Computed values

crystal, symmetry, system, functional, remark, formation energy [eV]
Cu3Ge, P-6m2, "neutral Cu monovacancy (next to 12 Cu), 36-atom simulation cell, Cu-rich chemical potentials", MACE-MPA-0 (machine-learned potential), -, 1.26
AlN, I4/mmm, "neutral Al monovacancy, -2% biaxial (001) strain, 32-atom supercell, N-rich conditions", DFT (LDA), doubtful: it includes the strain energy of another functional's geometry, 4.77
GaBN2, P3m1, "neutral B antisite on the Ga site, 36-atom supercell, elemental reference states", TPSS, doubtful: it includes the strain energy of another functional's geometry, -1.90
Ge2SiN4, I-42d, "neutral N vacancy, 28-atom cell, from the pure elements", DFT (LDA), doubtful: it includes the strain energy of another functional's geometry, 3.94